According to r²SCAN+rVV10//rev-vdW-DF2, surface-bound Ni(CH3N(CH3)CH2C(CH3)O) on NiAl (100), Al-terminated (remark: the same calculation in rev-vdW-DF2 missed its lab check) has a formation energy referenced to solid Ni and gas-phase CH4, H2O, NH3 and H2 of 2.82 eV.
According to RPBE//rev-vdW-DF2, CH3CH2O adsorbed on Ru(0001) precovered with 1,5-cyclooctadiene at 1.3 molecules per nm² (1.59 nm² cell, cod: 1,5-cyclooctadiene) (remark: the same calculation in rev-vdW-DF2 missed its lab check on clean surfaces) has a ΔEf (vs. CH4(g), H2O(g), H2(g)) of 2.04 eV.
At the r²SCAN level, interstitial O near the interface of SiO2 on the polar faces of 4H-SiC (0.6 Å into the amorphous SiO2 from interface 2, the C face, (000-1), of 4H-SiC against SiO2, bonded to 2 Si at charge 0, bonded to 2 Si at charge -2, Fermi level at the VBM of 4H-SiC, against O2 molecules) (remark: one site in one model; includes a wider rearrangement of the stack; its rebonding leaves an atom further out short of a bond; the defect moves or rebonds away from this site; not converged with the cell's size; not checked against measurements) shows a ΔEf, charge state -2 of 2.30 eV.
At the HISS level, H_i near the Si3N4/Al0.25Ga0.75N interface, both polar faces of Al0.25Ga0.75N (5.7 Å into the amorphous Si3N4 from interface 2, the N face, (000-1), of Al0.25Ga0.75N against Si3N4, bonded to 1 N at charge +1, bonded to 1 Si at charge -1, Fermi level at the VBM of Al0.25Ga0.75N, against H2 molecules) (remark: one site in one model; the defect moves or rebonds away from this site; its depth differs with its charge; not checked against measurements) shows a ΔEf, charge state -1 of 3.15 eV.
At the rev-vdW-DF2 level, NH adsorbed on Si-terminated CoSi2(111) precovered with 9.9 N per nm² (1.12 nm² cell) (remark: this method missed its lab check on clean surfaces; the surface itself rearranges; the layer rearranges into a higher form than its reference, and a lower one may exist; may include a further rebuilding of the surface) shows a ΔE_form (ref. NH3(g) and H2(g)) of -0.52 eV and an adsorption energy difference from the bare surface (positive if weaker) of -0.82 eV.
According to HSE06, substitutional In on an Hf site near the amorphous HfO2/amorphous InGa3Zn2O8 interface (interface 1, 1.8 Å into amorphous HfO2, O coordination 6, Fermi energy at the top of the a-InGa3Zn2O8 valence band, referenced to tetragonal In and hcp Hf) (remark: one site in one model; a hybrid's energy for a metal is a doubtful reference; not checked against measurements) has a ΔEf, charge state +1 of 5.56 eV, a ΔEf, charge state 0 of 7.69 eV and a ΔEf, charge state -1 of 9.12 eV.
According to rev-vdW-DF2, Rh(C2H4)(acac) on Rh(100) (acac: acetylacetonate) (remark: this method missed its lab check) has a formation energy relative to Rh(s), CH4(g), H2O(g) and H2(g) of 5.21 eV.
At the r²SCAN+rVV10//rev-vdW-DF2 level, OH/Ni2Al3(10-11) (Al-terminated) (remark: the same calculation in rev-vdW-DF2 missed its lab check) shows a ΔE_form (ref. H2O(g) and H2(g)) of -1.95 eV.
According to HSE06, an O vacancy near the interface of orthorhombic HfO2(100) on amorphous SiO2 (1.8 Å into the orthorhombic HfO2 from interface 1, at a site bonded to 3 Hf, Fermi level at the VBM of orthorhombic HfO2, against O2 molecules) (remark: one site in one model; the defect moves or rebonds away from this site; not checked against measurements) has a ΔEf, charge state +2 of -3.45 eV.
At the RPBE//rev-vdW-DF2 level, CH3CH2O adsorbed on (110)-oriented molybdenum after prior adsorption of 2.3 C₅H₅ groups per nm² (surface cell area 1.75 nm²) (remark: the same calculation in rev-vdW-DF2 missed its lab check on clean surfaces) shows a ΔEf (vs. CH4(g), H2O(g), H2(g)) of 1.44 eV.
According to rev-vdW-DF2, Ir(CF3C(O)CC(CF3)O)(ads) on Ir(100) (remark: this method missed its lab check) has a formation energy referenced to solid Ir and gas-phase H2O, CH4, HF and H2 of 9.15 eV.
According to HISS, interstitial H in a non-crystalline In-Ga-Zn mixed oxide (In:Ga:Zn = 1:3:2 by moles of metal) (site mean, EF set to the CBM, μ = ½E(H2)) (remark: a learned potential made the glass; not checked against measurements) has a ΔEf (charge +1) of 0.02 eV.
According to r²SCAN+rVV10//rev-vdW-DF2, TaF adsorbed on the Al-terminated Al3Ta(110) surface pre-covered by 9.3 C nm⁻² (surface cell area 1.4 nm²) (remark: the same calculation in rev-vdW-DF2 missed its lab check on clean surfaces; the surface itself rearranges; the layer rearranges into a lower form than its reference; an adsorbed state may be short-lived; the layer has a lower arrangement that the search missed; the search may have missed a lower arrangement of the layer; may include a further rebuilding of the surface) has a ΔEf (vs. Ta(s), HF(g), H2(g)) of -2.48 eV and an adsorption energy difference from the bare surface (positive if weaker) of -2.26 eV.
According to HSE06, H_i near the interfaces of the ZrO2/SiO2/Si(001) stack (0.7 Å into the amorphous SiO2 from interface 2, the first interface of SiO2 with ZrO2, bonded to 1 O at charge +1, bonded to 1 Zr at charge -1, Fermi level at the VBM of Si, against H2 molecules) (remark: one site in one model; not checked against measurements) has a ΔEf, charge state +1 of -0.50 eV.
According to HISS, interstitial-type O defect near the boundary of non-crystalline HfO2 on non-crystalline In2O3 (depth 5.0 Å in a-In2O3 from interface 2, q = +2: 2 In and 1 O neighbours, q = -2: 3 In neighbours, EF = E_VBM(a-In2O3), referenced to gas-phase O2) (remark: one site in one model; includes a wider rearrangement of the stack; the defect moves or rebonds away from this site; not converged with the cell's size; not checked against measurements) has a ΔEf, charge state 0 of 0.17 eV.
According to RPBE//rev-vdW-DF2, AlCl4 adsorbed on Al-terminated D023-ZrAl3(110) (remark: the same calculation in rev-vdW-DF2 missed its lab check) has a ΔEf (vs. Al(s), HCl(g), H2(g)) of -5.22 eV.
At the RPBE//rev-vdW-DF2 level, SiH2I adsorbed on Si-terminated MnP-type RhSi(011) (axes b < a < c) precovered with 4.4 CH2CHCH2 per nm² (1.58 nm² cell) (remark: the same calculation in rev-vdW-DF2 missed its lab check on clean surfaces; the layer rearranges into a higher form than its reference, and a lower one may exist) shows a ΔEf (vs. SiH4(g), HI(g), H2(g)) of 0.22 eV and an adsorption energy difference from the bare surface (positive if weaker) of 1.67 eV.
According to HISS, interstitial-type O defect near the boundary of non-crystalline ZrO2 on non-crystalline SiO2 (d = 0.8 Å from interface 1 into a-ZrO2, bonding: 2 O (q = +2), 3 Zr (q = -2), EF = VBM of a-ZrO2, reference: molecular O2) (remark: one site in one model; not converged with the cell's size; its depth differs with its charge; not checked against measurements) has a ΔEf, charge state +2 of -2.58 eV and a ΔEf, charge state -1 of 3.89 eV.
According to r²SCAN, N on O's site near the interface of SiO2 on the polar faces of GaN (1.3 Å into the amorphous SiO2 from interface 1, the Ga face, (0001), of GaN against SiO2, at a site bonded to 1 Ga + 1 Si, Fermi level at the VBM of GaN, against N2 molecules and O2 molecules) (remark: one site in one model; not checked against measurements) has a ΔEf, charge state +1 of 4.56 eV, a ΔEf, charge state 0 of 4.98 eV and a ΔEf, charge state -1 of 6.48 eV.
At the HSE06 (relaxed in HSE06) level, interstitial O in a non-crystalline In-Ga-Zn mixed oxide (In:Ga:Zn = 2:3:1 by moles of metal) (site hosting a peroxo group at defect charge 0, one O neighboring Ga at 2.09 Å and In at 2.26 and 2.42 Å, its partner In at 2.18 and 2.28 Å, Fermi level at the bottom of the conduction band, with respect to 1/2 O2) (remark: a learned potential made the glass; not checked against measurements, and a related check on crystals missed; one site in one model; includes a lasting rearrangement of the glass) shows a ΔEf (charge -2) of -1.60 eV.
At the HISS level, V_N defect in the interface region of Al2SiO5 on GaN(0001) (1.5 Å into the GaN from interface 1, the Ga face, (0001), of GaN against Al2SiO5, at a site bonded to 4 Ga, Fermi level at the VBM of GaN, against N2 molecules) (remark: one site in one model; the defect moves or rebonds away from this site; not checked against measurements) shows a ΔEf, charge state +1 of 0.53 eV.
According to HSE06, interstitial H near the interface of SiO2 on relaxed Si0.25Ge0.75(001) (1.5 Å into the amorphous SiO2 from interface 2, bonded to 1 O at charge +1, bonded to 1 Si at charge -1, Fermi level at the VBM of Si0.25Ge0.75, against H2 molecules) (remark: one site in one model; the H stays a proton, with its electrons on the stack's own atoms; not checked against measurements) has a ΔEf, charge state 0 of 1.33 eV.
At the rev-vdW-DF2 level, Cu(CF3C(O)CC(CF3)O)(cod) adsorbed on Al/Cu-terminated η2-CuAl(001) (axes b < c < a) (cod: 1,5-cyclooctadiene) (remark: this method missed its lab check; some starts fell apart, so it may be short-lived) shows a formation energy referenced to solid Cu and gas-phase CH4, H2O, HF and H2 of 15.69 eV.
At the HSE06 (relaxed in HSE06) level, an interstitial O2 molecule in amorphous In-Ga-Zn oxide (In:Ga:Zn = 2:1:3) (at a site beside a void where it rests at charge 0 as a triplet O2 molecule, with O bonded to Zn at 2.36 Å, Zn at 2.43 Å, and O bonded to Zn at 2.20 Å, Fermi level at the conduction band minimum, against O2 gas) (remark: a learned potential made the glass; not checked against measurements, and a related check on crystals missed; without dispersion; one site in one model) shows a ΔEf (charge -1) of 1.42 eV.
At the RPBE//rev-vdW-DF2 level, CHCHCH on Al/Cu-terminated θ-CuAl2(101) (remark: the same calculation in rev-vdW-DF2 missed its lab check; the surface itself rearranges) shows a ΔE_form (ref. CH4(g) and H2(g)) of 4.52 eV.
According to r²SCAN, an N vacancy near the interface of SiO2 on Si3N4 (model 2) (1.2 Å inside amorphous Si3N4 from interface 2, site with 3 bonds to Si, EF set at EV of amorphous Si3N4, exchange with N2 molecules) (remark: one site in one model; not checked against measurements) has a ΔEf, charge state 0 of 4.79 eV and a ΔEf, charge state -1 of 5.66 eV.
According to r²SCAN+rVV10//rev-vdW-DF2, SiH3SiH2SiH2 adsorbed on (112)-oriented, Si-terminated tetragonal MoSi2 after prior adsorption of 8.1 Cl atoms/nm² (surface cell area 1.24 nm²) (remark: the same calculation in rev-vdW-DF2 missed its lab check on clean surfaces; the surface itself rearranges; the layer rearranges into a higher form than its reference, and a lower one may exist; the layer has a lower arrangement that the search missed; may include a further rebuilding of the surface) has a ΔE_form (ref. SiH4(g) and H2(g)) of 0.28 eV and an adsorption energy difference from the bare surface (positive if weaker) of 1.33 eV.
At the RPBE//rev-vdW-DF2 level, N(CH3)2 adsorbed on the Al-terminated Al3Ti(110) surface pre-covered by 8.6 C nm⁻² (surface cell area 1.4 nm²) (remark: the same calculation in rev-vdW-DF2 missed its lab check on clean surfaces; the surface itself rearranges; the layer rearranges into a lower form than its reference; the layer has a lower arrangement that the search missed; may include a further rebuilding of the surface) shows a ΔEf (vs. CH4(g), NH3(g), H2(g)) of 0.55 eV and an adsorption energy difference from the bare surface (positive if weaker) of -1.23 eV.
At the rev-vdW-DF2 level, atomic H adsorbed on Ni/Si-terminated NiSi(111) precovered with 1.9 dmap per nm² (1.54 nm² cell, dmap: 1-dimethylamino-2-propoxide) (remark: this method missed its lab check on clean surfaces; the layer rearranges into a lower form than its reference) shows an E_form (ref. H2(g)) of -0.61 eV.
At the HSE06 level, interstitial H near the interface of Al2O3 on Al0.25Ga0.75N(0001) (5.1 Å into the amorphous Al2O3 from interface 1, the Ga face, (0001), of Al0.25Ga0.75N against Al2O3, bonded to 1 O at charge +1, bonded to 2 Al at charge -1, Fermi level at the VBM of Al0.25Ga0.75N, against H2 molecules) (remark: one site in one model; not checked against measurements) shows a ΔEf, charge state +1 of -2.71 eV.
At the rev-vdW-DF2 level, the CHCCHCC adsorbate on the CoAl(110) slab with mixed Al–Co termination and a pre-existing O adlayer of 6.6 atoms/nm² (surface cell area 0.91 nm²) (remark: this method missed its lab check on clean surfaces; the layer rearranges into a higher form than its reference, and a lower one may exist) shows a ΔE_form (ref. CH4(g) and H2(g)) of 6.88 eV and an adsorption energy difference from the bare surface (positive if weaker) of 0.91 eV.
At the rev-vdW-DF2 level, SiH3SiHSiH3 adsorbed on the silicon-terminated (112) face of tetragonal WSi2 already carrying 14.5 silicon adatoms per square nanometer (surface cell area 1.24 nm²) (remark: this method missed its lab check on clean surfaces; an adsorbed state may be short-lived; the search may have missed a lower arrangement of the layer) shows a ΔE_form (ref. SiH4(g) and H2(g)) of -1.17 eV and an adsorption energy difference from the bare surface (positive if weaker) of -0.04 eV.